DFT results

## Al/P-codoped Hf0.5Zr0.5O2 in the antipolar Pbca phase, 6.25 cation% Al and 6.25 cation% P, relaxed lattice parameters and positions (zero stress), one Hf14Zr14Al2P2O64 SQS, no configurational averaging
r2SCAN+rVV10 results
effective coordination number of P: 4.0
mean bond length of P: 1.560 Å
effective coordination number of O: 3.0
mean bond length of O: 2.039 Å